Task: estimate the rev-vdW-DF2 result for Ba on the La site (Ba_La) in La3Pd4 (R-3) (1/12 substitution) (remark: doubtful: it includes the strain energy of another functional's geometry).
Answer: ΔE_sub 0.84 eV

Q: What does hybrid DFT (HSE06) give for Na on the Sr site (Na_Sr) in Sr2Zn4AlSn3 (P-4m2) (1/8 substitution)?
A: The ΔE_sub is 1.56 eV.

Q: What does DFT (LDA) give for Rh on the Ir site (Rh_Ir) in CaIrO3 (P6322) (1/6 substitution) (remark: doubtful: it includes the strain energy of another functional's geometry)?
A: The ΔE_sub is -0.40 eV.

Q: What does hybrid DFT (HSE06) give for As on the Se site (As_Se) in Sn3Ge4SeTe6 (R3m) (1/4 substitution) (remark: doubtful: it includes the strain energy of another functional's geometry)?
A: The ΔE_sub is 0.89 eV.

Q: What does DFT (r2SCAN) give for Zr substituting for Rh in RhSn2 (I4/mcm) (1 in 8) (remark: doubtful)?
A: The ΔE_sub is 0.68 eV.

Q: What does hybrid DFT (HSE06) give for Ag on the Au site (Ag_Au) in Ni2AuIn (P4/mmm) (1/8 substitution)?
A: The ΔE_sub is 0.50 eV.

Task: estimate the r²SCAN+D3(BJ) result for Ge on the S site (Ge_S) in beta-GaS (1/16 substitution).
Answer: ΔE_sub 3.60 eV

Task: estimate the DFT (LDA) result for Sn substituting for Al (next to 3 Ag and 9 Al) in AgAl (R-3m) (1 in 16) (remark: doubtful: it includes the strain energy of another functional's geometry).
Answer: ΔE_sub 0.82 eV